Formula & Method & Minimum W-W distance [Å] \\
\hline
Σ9 (111)/(-1-15)[1-10] asymmetric tilt grain boundary in bcc W & DFT-r2SCAN & 2.50 \\